V solute atom at the Σ9 (114) symmetric tilt grain boundary about the [1-10] axis in body-centred cubic Mo, A = 0.84 nm² per solute; DFT (r2SCAN) (remark: not checked against measurements); E_seg^FS (substitutional site in bulk Mo → most stable site on either fracture surface, negative = bound) 0.00 eV